Task: estimate the DFT (r2SCAN) result for PtIrGe2 (Pmn21, no. 31) (under biaxial strain of +1.6% in the (001) plane).
Answer: electronic density of states near the Fermi level (within about 0.2 eV) 0.147 states/eV per atom, ΔE vs. the undeformed cell 7.578 meV per atom and mean in-plane stress σ∥ (positive = tensile) 4.781 GPa

Q: What does WC give for TiNbN2 (P-6m2, no. 187)?
A: The electronic density of states near the Fermi level (within about 0.2 eV) is 0.637 states/eV per atom and the mean Fermi speed is 2.372 10⁵ m/s.

Task: estimate the DFT (LDA) result for CrB-type CaSi (P = 6 GPa).
Answer: electronic density of states near the Fermi level (within about 0.2 eV) 0.459 states/eV per atom

Q: What does DFT (r2SCAN) give for CuPbTe2 (P4/mmm, no. 123)?
A: The electronic density of states near the Fermi level (within about 0.2 eV) is 0.629 states/eV per atom.